Calculated properties

Within r²SCAN, ZnCd2S3 [No. 44] (remark: without LO-TO splitting) is found to have a maximum zone-center phonon frequency (no LO-TO splitting) of 313 cm^-1. Within r2SCAN+rVV10, ScTe5 [No. 63] is found to have a phonon mean free path at which the normalized cumulative κL reaches 0.5 (BTE with r2SCAN, T = 300 K) of 12.0 nm and a four-phonon scattering fraction for heat-carrying modes at 300 K from the Boltzmann transport equation with r2SCAN of 12.6 %.